First-principles data

Formula, Space group, System, Functional, Remark, Result
rhombohedral LiScF4 (lithium scandium tetrafluoride), R-3m, +3% shear strain between [0001] and [1-100], HSEsol, -, calculated minimum direct band gap 8.244 eV
monoclinic ordered RuGe0.5Si0.5, P21, at 4.5 GPa, PET-OMAD-S (machine-learned potential), -, V/N 13 Å3/atom
alpha-silicon nitride, -, +1.6% biaxial strain in the (10-10) plane, GFN1-xTB (tight binding), doubtful, hole conductivity effective mass (directional harmonic mean) 3.428 m0
trigonal LaLuSc2O6, P-3m1, -, MS2, -, calculated minimum direct band gap 3.426 eV